Calculations on Li1 Mg1 Rh2 Zn2 in P1, no. 1 with optPBE-vdW (remark: doubtful: it includes the strain energy of another functional's geometry) yield an energy relative to the composition-weighted average of MgRhZn and LiRhZn in their Amm2 forms of -0.731 meV per atom.